TiGeSi in F222, No. 22, (110) face, 8.5 Å film by DFT-PBE => work function 4.0 eV
NiMg₃K₄F₁₂ in Im3̄m, No. 229 by r²SCAN0 => net moment 0.1 μB/atom
beta-trisilicon tetranitride, (0001) face, 5.9 Å film by DFT-PBE => calculated smallest direct gap 2.239 eV; vs measured: bulk Si3N4 (c (cubic), Fd-3m): band gap 4.8 eV
AlGaO₃ in R3c, No. 161, (112̄0) face, 7.3 Å film by PBE+D3(BJ) (remark: doubtful: it includes the strain energy of another functional's geometry) => surface energy 2.0 J/m2
Li5LaSi4 in P4/m by r²SCAN+D3(BJ) (remark: doubtful: it includes the strain energy of another functional's geometry) => energy of formation -0.1 eV/atom
MoNbSSe₃ in P3m1, No. 156, neutral vacant sulfur site, 24-atom cell by PBE+D3(BJ) (remark: doubtful: the average over energy may be far from the value at the Fermi level itself, and can even change the other way) => density of states within about 0.4 eV of the Fermi level 0.515 states/eV per atom
RhCo2 in P-3m1, (11-20) surface, 6.5 Å film by DFT-PBE => net moment 1.4 μB/atom
InAg in P6̄m2, No. 187, (112̄0) face, 8.1 Å film by WC => work function 4.1 eV
HfIn₂SiO₇ in Cm, No. 8 by SevenNet-l3i5+D3(BJ) (machine-learned potential) => transverse speed of sound in a polycrystal 2.561 km/s, elastic Debye temperature 357.8 K
Pt₄ZrLu in C2/m, No. 12 by SevenNet-l3i5 (machine-learned potential) => bulk modulus 168 GPa
TaHfN₂ in P6̄m2, No. 187, substitutional oxygen impurity at the nitrogen site, 1 in 18 by DFT (LDA) => density of states within about 0.4 eV of the Fermi level 0.316 states/eV per atom
CuZrSiAs in P4/nmm, No. 129, (100) face, 9.1 Å film by RPBE (remark: doubtful: it includes the strain energy of another functional's geometry) => surface energy 1.4 J/m2
Pd₃Ir in P2₁/m, No. 11 by MACE-MPA-0 (machine-learned potential) => energy of formation 0.1 eV/atom
AlMg in R3̄m, No. 166, (101̄0) face, 3.5 Å film by DFT-PBEsol => mean distance to the nearest neighbour 2.849 Å, distance between the film's outermost nuclei 2.634 Å, shortest distance between two atoms 2.823 Å
Hg₅Se₄Te in I4̄m2, No. 119, (100) face, 6.6 Å film by PBEsol+D3 => calculated band gap 0.9 eV
beta-HgS in F-43m, (110) surface, 8.3 Å film by vdW-DF-cx => electron affinity 4.9 eV
rock-salt titanium(III) nitride, (001) face, 4.3 Å film by AM05 (remark: doubtful: it includes the strain energy of another functional's geometry) => surface energy 1.6 J/m2
rock-salt magnesium monosulfide, substitutional arsenic impurity at the sulfur site, 6.25% As by DFT-PBE => calculated widest gap near the Fermi level 2.128 eV, calculated gap between filled and empty levels 0.000 eV
rock-salt stannous telluride in Fm3̄m, No. 225, (001) face, 15.7 Å film by DFT (LDA) => electron affinity 4.2 eV; vs measured: SnTe (cubic, Fm-3m): electron affinity 4.5 eV (298 K)
Cu2InAlO4 in P-3m1, neutral Cu-on-In antisite, 32-atom cell, from the pure elements by DFT-PBE (remark: doubtful: it includes the strain energy of another functional's geometry) => defect formation energy 1.6 eV
Al3Ga3As4Sb2 in Cm, (010) surface, 6.3 Å film by DFT-r2SCAN => surface energy 0.8 J/m2
Ta₃HfSe₈ in Pmmm, No. 47 by DFT (LDA) (remark: doubtful: it includes the strain energy of another functional's geometry) => energy of formation -0.7 eV/atom
NbTiN₂ in P6̄m2, No. 187, (112̄0) face, 8.8 Å film by MACE-MPA-0 (machine-learned potential) => surface energy 2.4 J/m2
HgCdBr₄ in P4̄m2, No. 115, substitutional silver impurity at the cadmium site, under +2% of biaxial strain in the (001) plane, 1 in 4 by DFT-HSE06 => calculated widest gap near the Fermi level 1.975 eV, calculated gap between filled and empty levels 0.369 eV, net spin moment of the cell 1 μB, largest spin moment on one atom 0.195 μB
PtHfSi₂ in Pmn2₁, No. 31, (010) face, 17.1 Å film by DFT-r2SCAN => density of states within about 0.2 eV of the Fermi level 0.311 states/eV per atom
Hf₂TeSeS₂, two-dimensional crystal by DFT-PBEsol => energy of mixing from HfSeS and HfTeS as such sheets 0.997 meV/atom
Si₂CGe in R3m, No. 160, (112̄0) face, 5.2 Å film by DFT-PBE => mean distance to the nearest neighbour 2.008 Å, distance between the film's outermost nuclei 4.777 Å, shortest distance between two atoms 1.811 Å
W₂SSe₃ in P3m1, No. 156, substitutional iron impurity at the tungsten site (next to 6 Se), 12.5% Fe by WC => net spin moment of the cell 2 μB, largest spin moment on one atom 1.860 μB
Sn3CSi12 in P3m1 by DFT-PBEsol => density of states within about 0.4 eV of the Fermi level 0.155 states/eV per atom, energy of mixing from SnSi3 and CSi3 in the P3m1 structure 11.48 meV/atom
2H-gold, nickel at a substitutional site, 1 in 36 by DFT-PBEsol => lattice constant a 2.830 Å, lattice constant c 4.862 Å, mean distance from the doped site to its 12 nearest neighbours 2.828 Å, change in volume per atom -0.987 %
molybdenum digermanide (MoGe₂) in Pnma, No. 62, (001) face, 17.1 Å film by DFT-PBEsol => work function 4.0 eV
BiSb₃Te₆ in P1, No. 1, neutral vacant tellurium site (site 2 of 6), 30-atom cell, from the pure elements by r²SCAN+D3(BJ) => defect formation energy 1.6 eV